Simulation summary

Task: estimate the PBEsol result for interstitial O in a stack of amorphous Al2O3 sandwiched between W(110) electrodes, with an excess of 6.2 O per nm² (at interface 2, 1.3 Å away from the last atomic plane of the electrode, 8.8×10¹³ cm⁻²) (remark: one site in one model; not checked against measurements).
Answer: E_f(E_F,electrode) relative to molecular O2 -3.99 eV

Q: What does PBE0-D3(BJ)//ωB97X-D3(BJ) give for the gas-phase ion-pair formation e⁻ + MeCH=NH → HCNH⁺ + CH3⁻ + e⁻ (parent molecule: ethanimine) (remark: not checked against measurements)?
A: The 0 K thermochemical threshold energy is 11.09 eV.